Computed values

Calculations on Au substituting for Ag (site 1 of 5) in Ag12AlSn3 (P4/mmm) (8.33% Au) with r2SCAN meta-GGA yield a mean distance from the doped site to its 12 nearest neighbours of 2.895 Å and a change in volume per atom of -0.054 %.
Calculations on Ge substituting for Al in Ag5Al (Pmmn) (1 in 4) with r2SCAN meta-GGA yield a mean distance from the doped site to its 12 nearest neighbours of 2.899 Å and a change in volume per atom of 0.670 %.
With r2SCAN meta-GGA, we obtain for Al on the Ag site (Al_Ag) in Ag₃Pt (Pm3̄m) (1-in-24 replacement) a mean distance from the doped site to its 12 nearest neighbours of 2.814 Å and a change in volume per atom of -0.518 %.
With DFT (PBEsol), we obtain for Cd on a lattice site (Cd_Mn) (site 3 of 4) in manganese (I4̄3m) (1-in-29 replacement) (remark: doubtful: the cells may be in different spin or electronic states, so their differences needn't come from the stated change) a mean distance from the doped site to its 12 nearest neighbours of 2.600 Å and a change in volume per atom of 3.682 %.
With r2SCAN meta-GGA, we obtain for Cd on the Tl site (Cd_Tl) in TcTl₂F₆ (P3̄m1) (1-in-6 replacement) (remark: doubtful: the result may have an error that comes from the set-up or the analysis) a mean distance from the doped site to its 12 nearest neighbours of 2.790 Å.
Calculations on Mg substituting for In in AuAgIn (I4mm) (20% Mg) with DFT (PBEsol) (remark: doubtful: the cells may differ in a second way, such as a distortion that only some of them made, so their differences needn't come from the stated change) yield a mean distance from the doped site to its 12 nearest neighbours of 2.981 Å.
With r2SCAN meta-GGA, we obtain for Cu on the Rh site (Cu_Rh) in L12 Rh₃Ti (16.7% Cu doping) a mean distance from the doped site to its 12 nearest neighbours of 2.689 Å and a change in volume per atom of -1.522 %.
Calculations on Ag on the Mg site (Ag_Mg) in MgCa₅ (P6̄m2) (1-in-4 replacement) with DFT (PBEsol) yield a mean distance from the doped site to its 12 nearest neighbours of 3.591 Å and a change in volume per atom of 0.880 %.
With r2SCAN meta-GGA, we obtain for Na substituting for Pt (site 3 of 3) in Pt3Al (P4/mbm) (8.33% Na) (remark: doubtful: the cells may differ in a second way, such as a distortion that only some of them made, so their differences needn't come from the stated change) a mean distance from the doped site to its 12 nearest neighbours of 2.821 Å.
With r2SCAN meta-GGA, we obtain for In on the Mg site (In_Mg) (site 2 of 3) in Ag₂Mg₆Ba (P4/mmm) (4.17% In doping) a mean distance from the doped site to its 12 nearest neighbours of 3.174 Å and a change in volume per atom of -0.021 %.
Calculations on Re substituting for Ga in Cr2GaC MAX phase (P63/mmc) (1 in 8) with r2SCAN meta-GGA (remark: doubtful: the cells may be in different spin or electronic states, so their differences needn't come from the stated change) yield a mean distance from the doped site to its 12 nearest neighbours of 2.795 Å.
With r2SCAN meta-GGA, we obtain for Fe substituting for Ti in Ti3Sn (Pm-3m) (1 in 24) a mean distance from the doped site to its 12 nearest neighbours of 2.896 Å and a change in volume per atom of 0.517 %.